the gas-phase dissociative electron attachment e⁻ + InMe2(NCO) → InMe(NCO)⁻ + CH3 was studied in ωB97M-V//ωB97X-D3(BJ) (remark: not checked against measurements), where its thermochemical threshold energy at 0 K equals 0.48 eV. Within B2GP-PLYP-D3(BJ)//ωB97X-D3(BJ), the gas-phase DEA reaction CoFCl$_2$ + e⁻ → CoFCl + Cl⁻ (remark: not checked against measurements) is found to have a thermochemical threshold energy at 0 K of -1.78 eV. Within PBE0-D3(BJ)//ωB97X-D3(BJ), the gas-phase ion-pair formation e⁻ + Se(iPr) → Se⁻ + iPr⁺ + e⁻ (remark: not checked against measurements) is found to have a thermochemical threshold energy at 0 K of 7.91 eV. Within ωB97M-V//ωB97X-D3(BJ), the gas-phase dissociative ionization e⁻ + CH2NMe2 → MeN=CH2 + CH3⁺ + 2 e⁻ (parent molecule: dimethylaminomethyl radical) (remark: not checked against measurements) is found to have a thermochemical threshold energy at 0 K of 10.61 eV.